Task: estimate the PBEsol result for Si: the Si(001) surface with 1 B, 2 P and 2 H added, and 2 Si removed, structure 6528b0.
Answer: energy relative to the starting structure -1.93 eV